HSE06-D3(BJ)//r²SCAN+rVV10 run on (101) face of α-cristobalite (SiO2) bearing 4.9 single silanols (≡Si–OH) per square nanometre, reaction Sn-O-H* + SiH(NMe2)3 → Sn-O-SiH(NMe2)2* + HNMe2 (next cycle's ligand exchange; following O-H* + SnCl4 → O-SnCl3* + HCl and then O-SnCl3* + H2O → O-SnCl2(OH)* + HCl and then O-SnCl2(OH)* + H2O → O-SnCl(OH)2* + HCl and then O-SnCl(OH)2* + H2O → O-Sn(OH)3* + HCl; the grafted Sn is bonded to one O and one OH of the surface), computational cell spanning 1.63 nm^2 (remark: not checked against measurements; includes a rearrangement of the surface; the starting surface has a lower form) finished: adsorption energy E_ads of the reactant (negative = exothermic) = -1.02 eV
DD-PBE0 on HSE06 geometries run on HfO2 in Pca2_1, orthorhombic, Hf-site Ta complexed with O-site C (Ta_{Hf}–C_{O}), charge 0, spin 1/2, on the O site with 3 Hf at a mean 2.10 Å, about C1 symmetry, nucleus: O with 4 Hf at 2.13 to 2.25 Å, 2.83 Å from the atom with the most spin (remark: this charge is never the stable one; the electron may be partly the host's own) finished: isotropic hyperfine interaction with the oxygen-17 nucleus = -10.7 MHz, anisotropic part b of the ¹⁷O hyperfine interaction (A∥ = a_iso + 2b) = -3.53 MHz, ¹⁷O C_Q = -1.28 MHz, N↑ − N↓ in the atom's Voronoi cell = 0.025 electrons
HSE06 on r²SCAN geometries run on amorphous Ga-Zn-O with Ga:Zn = 1:1, Zn atom (bonded to 3 O and 1 H; to 4 O without the defect; 2.06 Å from the defect) at an O vacancy holding two H (charge +2; as one H on metal and a hydroxyl; the missing O was bonded to 1 Ga and 2 Zn; nearest metals Ga at 1.7 Å, Zn at 2.1 Å, Zn at 2.1 Å, Zn at 2.9 Å and Zn at 3.8 Å) (remark: such values missed their lab check; a learned potential made the glass) finished: ⁶⁷Zn quadrupolar coupling constant C_Q = 39.3 MHz
RPBE run on manganese substituting for Sc at the Σ11 (113)[1-10] symmetric tilt grain boundary in L1₂ Al3Sc, solute coverage 0.9 atoms/nm² (remark: not checked against measurements) finished: segregation energy from the same sort of site in bulk Al3Sc (negative if bound) at the most stable site = -0.61 eV
DFT-PBEsol run on clean Ta-terminated θ-TaN(0001) surface with an adsorbed Zn_3 cluster, unreacted on the surface (remark: the same calculation in r2SCAN+rVV10 missed its lab check; the heaped form may be barely stable, or a saddle) finished: heaped or upright form energy, taken relative to the flat-lying form = 1.31 eV
harmonic transition-state theory on rev-vdW-DF2 run on reaction (Cp)* → cyclo[CCHCHCHCH]* + H* on Si/Ti-terminated C54-TiSi2(131) (axes a < b < c) (remark: this method missed its lab check on barriers) finished: lg(k_fwd/s⁻¹) at 200 °C = -1.1, lg(k_fwd/s⁻¹) at 300 °C = 1.2, lg(k_fwd/s⁻¹) at 400 °C = 2.9, log10(k_rev/s⁻¹) at 300 °C, per site at unit coverages = 2.0
DFT-HSE06 run on α-Al2O3, Al-site Hf complexed with Al-site Hf (Hf_{Al}–Hf_{Al}), lowest-energy structure taken separately for each charge (remark: the supercell may bias an open shell's anisotropy; not checked against measurements) finished: algebraically smallest eigenvalue of P_ij, the elastic dipole tensor, in the -1 charge state with E_F at the valence-band edge (positive if the crystal expands) = 30.0 eV, intermediate principal value of the elastic dipole tensor (positive = expansive) for charge state -1, Fermi level at the VBM = 40.5 eV, elastic dipole tensor, max. principal value (q = -1, E_F at VBM, > 0 for expansion) = 52.4 eV
r²SCAN with HSE06 band edges run on InAl3P4 in P-43m, Ca on Al's site, an ordered alloy (remark: a further charge may be stable; this method missed its lab check) finished: maximum stable charge state = 0.00 e, lowest stable charge state = -1 e
RPBE run on Ni-decorated (11-23)[1-100] symmetric tilt grain boundary in hcp Ru, solute coverage 1.21 atoms/nm² (remark: the same calculation in r2SCAN missed its lab check) finished: ΔE_seg of the lowest-energy segregation site vs. the most stable bulk Ru site (negative = favourable) = -0.36 eV
DFT-PBEsol run on alpha-quartz GeO2 in P3_121, trigonal, O-vacancy-assisted migration of O-site Cl, path: the lowest for long-range travel along one line, charge +3 (remark: the pair may not be bound; not checked against measurements) finished: migration energy = 2.18 eV
r²SCAN+rVV10//rev-vdW-DF2 run on reaction Al(CH3)2(Cp)* → Al(CH3)(Cp)* + CH3* on Al-terminated Ni2Al3(10-11) (remark: the same calculation in rev-vdW-DF2 missed its lab check) finished: transition-state energy referenced to the vapour-phase reactant = -1.42 eV
RPBE//rev-vdW-DF2 run on reaction Rh(C2H4)2(acac)* → Rh(C2H4)2* + acac* on Rh(111) precovered with 10.2 O per nm², 1.57 nm² cell, acac: acetylacetonate (remark: includes a transfer of charge that depends on the cell, and is probably overstated; the reactant is unbound in this method, so this means little) finished: activation energy from the adsorbed reactant = 1.87 eV